Calculated properties

4H-SiC (P63mc), Au on Si's site, 4H polytype, charge -2, spin 1/2, on the hexagonal site of Si, about Cs symmetry, nucleus: C with 3 Si at 1.81 to 1.84 Å and 1 Au at 2.14 Å, 2.14 Å from the atom with the most spin, mean of 2 alike by PBEsol on HSE06 geometries => A_iso(¹³C) 18.1 MHz, ¹³C anisotropic hyperfine parameter b (A∥ = a + 2b) 19.8 MHz, atomic spin population (Voronoi partitioning) 0.206 electrons
carbon (Fd-3m), Li_{C} defect, charge +1, spin 1, about C3v symmetry, nucleus: C with 4 C at 1.52 to 1.56 Å and 1 Li at 2.06 Å, 1.52 Å from the atom with the most spin, mean of 3 alike by PBEsol on HSE06 geometries (remark: may be spin-contaminated) => A_iso(¹³C) -4.01 MHz, ¹³C anisotropic hyperfine parameter b (A∥ = a + 2b) 1.26 MHz, atomic spin population (Voronoi partitioning) 0.012 electrons